Simulation summary

Compound & Case & Method & Remark & IR intensity loss per cell (equivalent single line of the same peak height) [km/mol] \\
\hline
hydroxylated hexagonal La$_{2}$O$_{3}$(0001) surface with 10.0 OH/nm² & loss peak (mostly the O-H stretch of weakly hydrogen-bonded OH bonded to three La) in the infrared difference spectrum (after less before, reacting groups only, field normal to the surface, 20 cm-1 line width) of the step O-H* + MoO2Cl2 → O-MoO2Cl* + HCl, 1.2 nm² cell & r2SCAN+rVV10 & not checked against measurements; one of several forms of this termination; the product may have lower forms & 6.0 \\
(101)-oriented alpha-cristobalite SiO$_{2}$ with 4.9 Q3 Si-OH surface sites per nm² & loss peak (mostly the O-H stretch of weakly hydrogen-bonded OH bonded to Si; the lower in wavenumber of 2 such) in the infrared difference spectrum (after less before, reacting groups only, field normal to the surface, 20 cm-1 line width) of the step O-H* + SiMe3(NEt2) → O-SiMe2(NEt2)* + CH4, 1.6 nm² cell & r2SCAN+rVV10 & not checked against measurements; the product may have lower forms & 34 \\